Calculated properties

the elementary step CHCC(C)CC* + * → CCCC* + CHC* on Ru(10-11) was studied in rev-vdW-DF2, where its C-C distance in the transition state (breaking bond) equals 2.13 Å, its magnitude of the transition state's imaginary frequency (rigid slab) equals 466 cm-1, its net Bader charge on the adsorbate in the transition state equals -1.72 e and its zero-point correction to the forward barrier equals -0.08 eV.